Crystal, System, Method, d_Ga–Te (4 nearest Te) [Å], Force constant k of the Ga–Te stretch (4 nearest Te atoms) [eV/Å²]
zinc telluride, "Zn-site Ga, in the q = +1 charge state", r²SCAN, 2.65, 4.5